DFT results

crystal & case & theory & remark & water coverage [H2O per nm²] \\
\hline
(111) surface of brookite (Pbca) TiO2 & long axis a, water at μ = -1.0 eV w.r.t. the isolated H2O energy at 0 K, minimum-energy termination found & r2SCAN+rVV10 & not checked against measurements & 5.4 \\